First-principles data

Y4Au9Al13 (space group P-6m2); r2SCAN; yttrium 4d density of states at the Fermi energy per eV per yttrium atom 0.70; gold 5d density of states at the Fermi energy per eV per gold atom 0.078; aluminum 3p density of states at the Fermi energy per eV per aluminum atom 0.29
Ni8RuRh2 (space group C2/m), 99Ru Mössbauer resonance; r2SCAN; Ru Mössbauer shift δ (w.r.t. Ru metal) -0.08 mm/s; Ru quadrupole interaction eQV_zz 0.09 mm/s; zz component of the Ru electric-field-gradient tensor in its principal axis system 1.12 ×10²¹ V/m²; Ru quadrupolar asymmetry parameter ηQ 0.08